{"compound": "LaHfBiO6", "space_group": "P312", "method": "DFT-LDA", "calculated smallest direct gap [eV]": 2.191}